Simulation summary

We ran r2SCAN meta-GGA on the (10-14) surface plane of RbInO2 (space group No. 166) and found that its surface energy γ is 0.47 J/m².
When the (110) surface of Sr4Zn4Ge19 (space group I-43m) is calculated with r2SCAN meta-GGA (remark: may be polar), the surface energy γ is 0.81 J/m².
We ran r²SCAN+U on the (100) surface plane of Ni8Cr2O11 (space group No. 2) and found that its surface energy γ is 1.80 J/m².
We ran r2SCAN meta-GGA on the (0001) surface plane of YOs3Be2Al6 (space group No. 191) and found that its surface energy γ is 1.77 J/m².